DFT results

Compound & Symmetry & System & experiment & Theory & Result \\
\hline
hexagonal Ca$_{2}$BiH & P$\bar{6}$m2, no. 187 & at 6 GPa & - & r²SCAN & unit-cell parameter a 4.929 Å; cell length c 5.758 Å; ρ$_{calc}$ 3.977 g/cc; mean distance to the closest neighbouring atom 2.846 Å; mean bond length between the Bi site and its 5 nearest neighbours 2.859 Å \\
orthorhombic SiCO$_{4}$ & C222$_{1}$, no. 20 & [001] axis strained uniaxially by -2.4% & - & PBEsol & unit-cell parameter a 6.286 Å; unit-cell parameter b 6.285 Å; cell length c 6.088 Å; ρ$_{calc}$ 2.875 g/cc; mean distance to the closest neighbouring atom 1.425 Å; minimum first-shell coordination distance d$_{min}$ of Si 1.628 Å \\
Ga$_2$NiCo$_8$Sm & I4$_1$/amd & - & - & PBE & unit-cell parameter a 9.823 Å; cell length c 6.452 Å \\
Co$_2$ErBP & Cmcm & - & - & PBE & unit-cell parameter a 3.719 Å; unit-cell parameter b 10.41 Å; cell length c 6.645 Å \\
monoclinic CoNi$_{3}$Si$_{4}$ & Pm, no. 6 & +3% isotropic strain within the (010) plane & - & PBEsol & unit-cell parameter a 5.313 Å; unit-cell parameter b 3.062 Å; cell length c 5.808 Å; ρ$_{calc}$ 6.105 g/cc; mean distance to the closest neighbouring atom 2.273 Å; minimum first-shell coordination distance d$_{min}$ of Co 2.261 Å \\
tetragonal copper(II) sulfide (CuS) & P4$_{2}$/mmc, no. 131 & [110] axis strained uniaxially by +1.5% & unstrained CuS (covellite, P63/mmc): density 4.76 g/cm³ (natural, 0.14% Fe, 0.11% insoluble) & r²SCAN & unit-cell parameter a 3.444 Å; cell length c 6.017 Å; ρ$_{calc}$ 4.451 g/cc; mean distance to the closest neighbouring atom 2.286 Å; minimum first-shell coordination distance d$_{min}$ of S 2.286 Å; maximum distance from S to its first-shell neighbors 2.286 Å \\
Ba2LaTaO6 & C2/m & - & - & PBEsol & unit-cell parameter a 10.48 Å; unit-cell parameter b 6.063 Å; cell length c 6.148 Å; ρ$_{calc}$ 7.173 g/cc; mean distance to the closest neighbouring atom 2.178 Å; conventional unit-cell parameter β 125.1 deg \\
orthorhombic Ag$_{3}$Cu$_{3}$Sn$_{2}$ & Pmm2, no. 25 & -1.5% isotropic strain within the (001) plane & - & PBEsol & unit-cell parameter a 4.464 Å; unit-cell parameter b 5.677 Å; cell length c 5.064 Å; ρ$_{calc}$ 9.725 g/cc; mean distance to the closest neighbouring atom 2.729 Å; minimum first-shell coordination distance d$_{min}$ of Cu 2.672 Å \\